Simulation summary

r²SCAN+rVV10 gives RbFeS2 (C2/c, #15) a ΔE_f of -1.05 eV atom⁻¹.
r²SCAN+rVV10 gives RbNiUSe3 (Cmcm, #63) a Rb 4p PDOS per atom integrated over occupied states of 6.0, a DOS-weighted average of E − E_F over occupied Rb 4p states of -11.47 eV, a Ni 3d PDOS per atom integrated over occupied states of 8.8, a DOS-weighted average of E − E_F over occupied Ni 3d states of -1.68 eV, a U 6d PDOS per atom integrated over occupied states of 2.6 and a U 5f PDOS per atom integrated over occupied states of 3.0.
DFT (r2SCAN) gives Y2MnNi3Ga4 (P-4m2) a total magnetic moment per atom of 0.00 μB/atom.
DFT (r2SCAN) predicts that Ba2Mg2Al15 (R-3m, #166) has a Ba 5p PDOS per atom integrated over occupied states of 5.9, a DOS-weighted average of E − E_F over occupied Ba 5p states of -13.58 eV, an Al 3p PDOS per atom integrated over occupied states of 2.3 and a DOS-weighted average of E − E_F over occupied Al 3p states of -3.66 eV.